Computed values

Pt$_{8}$In (100) surface (I4/mmm, tetragonal), 8.4 Å slab; r2SCAN meta-GGA; surface energy 2.12 J/m²
La$_{3}$Ni$_{2}$Si$_{3}$ (110) surface (Cmcm, orthorhombic), 7.6 Å slab; DFT (PBEsol); surface energy 1.38 J/m²
VB (P21/m); DFT-LDA; calculated band gap 0.00 eV [measured: VB (Cmcm): band gap 0 eV (metallic, no gap)]
Mo$_{6}$GaSi (Pm-3, cubic), As replacing Si (AsSi), 1 out of 4; N12 (remark: doubtful: it includes the strain energy of another functional's geometry); substitution energy 0.94 eV
SrAg2GaSn (I4mm); r2SCAN+SOC; density of states within about 0.4 eV of the Fermi level 0.406 states/eV per atom
Y$_{3}$Sc$_{7}$ (010) surface (C2/m, monoclinic), 7.0 Å slab; DFT (PBEsol); surface energy 1.19 J/m²
AgBS$_{2}$, (001) surface slab, slab thickness of about 9 Å, indexed in the ordered cell, S atoms nearest the surface replaced with Te; HSE06 hybrid DFT; electron affinity 3.82 eV
MoVSe$_{4}$ (Pm, monoclinic), two-dimensional structure, 1-layer-thick film; TM (remark: doubtful: it includes the strain energy of another functional's geometry); energy of formation -0.68 eV per atom